First-principles data

MgAu in No. 221, with the lattice vectors of MgPd
functional: optB88-vdW
computed energy gap: 0.00 eV

CaMg2As2 in No. 164
functional: GGA-PBEsol
average electron effective mass: 0.36 m₀